Simulation summary

We ran r2SCAN on ZnTiN₂ in #156 and found that its hull distance is 44 meV/atom, its cohesive energy per atom is 4.95 eV per atom and its density is 5.54 g/cm³.

When Na3BS3 in C2/c is calculated with r2SCAN, the hull distance is 0.0 meV/atom, the cohesive energy per atom is 3.74 eV per atom and the density is 2.04 g/cm³.